First-principles data

We ran r²SCAN+U on SrMnTc2O6 (strontium manganese technetium oxide) (Pc, #7) and found that its net magnetic moment μ is 0.00 Bohr magnetons per atom.
When SrYCuCoO5 (P4mm, #99) is calculated with r²SCAN, the net magnetic moment μ is 0.00 Bohr magnetons per atom.
When Mg3Fe9Ti4O24 (magnesium iron titanium oxide) (P1, #1) is calculated with r²SCAN+U, the net magnetic moment μ is 0.00 Bohr magnetons per atom.
We ran r²SCAN on Na2ZnH4 (Pmn21) and found that its net magnetic moment μ is 0.00 Bohr magnetons per atom.
When LiSrLuTe3 (lithium strontium lutetium telluride) (Cmcm, #63) is calculated with r²SCAN+rVV10, the net magnetic moment μ is 0.00 Bohr magnetons per atom.
When CsTlAl2O4 (cesium thallium aluminum oxide) (C2, #5) is calculated with GGA-PBEsol, the net magnetic moment μ is 0.00 Bohr magnetons per atom.
When ZrTiGe (I4/mmm) is calculated with GGA-PBE, the net magnetic moment μ is 0.08 Bohr magnetons per atom.
We ran r²SCAN+U on LiNi2FeO4 (lithium nickel iron oxide) (P4122, #91) and found that its net magnetic moment μ is 0.62 Bohr magnetons per atom.